compound	case	method	remark	vibrational frequency in the harmonic approximation [cm⁻¹]
α-cristobalite SiO2(101) slab bearing 4.9 single silanols (≡Si-OH) per square nanometer of surface	band of the Si-O stretch of O bonded to Hf and Si (mixed with the Hf-O stretch of O bonded to Hf and Si; one mode per cell) at the reacting site before the step O-HfCl3* + O → O-HfOCl2* + Cl (earlier: HfCl4 binds at O-H and loses Cl as HCl), 1.6 nm² cell	PBEsol	such values missed their lab check in r2SCAN+rVV10	1009